γ-Mg2SiO4, point defect Ga_Si, Ga doping level: 12.5% | DFT (PBEsol) | a 8.118 Å | average distance from the dopant site to its 4 nearest neighbors 1.861 Å | change in average atomic volume 1.515 %
4H-Ag [P63/mmc], (10-10) surface, 9.9 Å film | SCC-DFTB (tight binding) | E_surf 1.1 J m⁻²; vs experiment: Ag (Fm-3m): mean surface energy = 1.12 J/m² (polycrystal)
monoclinic NiPdGeSi(010) [P2_1/m], slab thickness = 6.9 Å | r2SCAN+rVV10 | workfunction 4.7 eV
AlGaAs2 [Cm] | DFT (PBEsol) | modulus of rigidity (Hill average) 39.34 GPa | E_Hill 99.77 GPa | GaAs–AlAs mixing energy (P63mc endmembers as reference) 2.943 meV per atom
Ti2HfCN2 [I4/mmm], (110) surface, 8.8 Å film | MACE-MPA-0 (machine-learned potential) | E_surf 1.5 J m⁻²
C15 Fe2Hf [Fd-3m], point defect O_i^×, 24-atom supercell, Hf-rich conditions | DFT (r2SCAN) (remark: doubtful: it includes the strain energy of another functional's geometry) | defect formation energy -1.7 eV
InGaPSb [R3m], (11-20) surface, 4.3 Å film | DFT (PBE) | theoretical band gap Eg 1.5 eV
rhombohedral Cd5S4Se(11-20) [R3m], slab thickness = 8.5 Å | DFT (r2SCAN) | E_surf 0.4 J m⁻²
rhombohedral GeSi9 [R3m], point defect P_Ge, 1/4 substitution | DFT (PBEsol) | a 3.856 Å | cell length c 46.85 Å | average distance from the dopant site to its 4 nearest neighbors 2.337 Å | change in average atomic volume -0.985 %
monoclinic Zn4S2SeTe(010) [Cm], slab thickness = 4.0 Å | DFT (PBE) | E_surf 0.2 J m⁻²
orthorhombic Co2C(100) [Pnnm], slab thickness = 4.3 Å | WC | workfunction 4.5 eV
cubic InP(110) [F-43m], slab thickness = 6.2 Å | DFT (PBEsol) | E_vac − E_VBM 5.2 eV; vs experiment: ionisation energy = 5.68 eV (single crystal, (110) face, photoelectric threshold)
monoclinic SnGeBi4S8 [C2/m], sheet, 1 layer thick | r2SCAN+rVV10 | theoretical band gap Eg 0.9 eV
GaAlAsP [Cm], (010) surface, 5.9 Å film | HSE06@PBE | theoretical band gap Eg 1.1 eV
Al5GaSb6 [Cm], (010) surface, 19.8 Å film | DFT (r2SCAN) | E_vac − E_VBM 5.0 eV
triclinic Pb2Li6NaKO8 [P1] | HSE06@PBE | theoretical band gap Eg 2.9 eV